Q: What does HSE06 give for the P(N)-Cd(Ga) complex in wurtzite GaN (charge 0, spin 1/2, about Cs symmetry, nucleus: Cd with 3 N at 2.12 to 2.13 Å and 1 P at 2.42 Å, part of the defect, 2.42 Å from the atom with the most spin) (remark: the isotropic part lacks core polarization)?
A: The smallest-magnitude principal value of the ¹¹¹Cd hyperfine tensor is 146 MHz, the middle-magnitude eigenvalue of the ¹¹¹Cd hyperfine tensor A is 377 MHz and the largest-magnitude eigenvalue of the ¹¹¹Cd hyperfine tensor A is 378 MHz.